{"formula": "CaRhPtO6", "sg": "P312, #149", "xc": "HSE06 hybrid DFT", "GH [GPa]": 47.71, "modulus of elasticity (Hill average) [GPa]": 125.1, "elastic stiffness constant C11 [GPa]": 235.8, "elastic stiffness constant C12 [GPa]": 120.7, "elastic stiffness constant C13 [GPa]": 70.58, "elastic stiffness constant C33 [GPa]": 108.1}
{"formula": "LiBeAs", "sg": "P6_3mc, #186", "xc": "DFT (PBEsol)", "remark": "without LO-TO splitting", "top zone-centre optical mode [1/cm]": 509}
{"formula": "MgLa2SiO6", "sg": "I4/m, #87", "xc": "DD-r2SCANH", "calculated lowest direct bandgap [eV]": 5.891}
{"formula": "Sr2MgP2", "sg": "Cmc2_1, #36", "xc": "r2SCAN meta-GGA", "remark": "without LO-TO splitting", "top zone-centre optical mode [1/cm]": 325}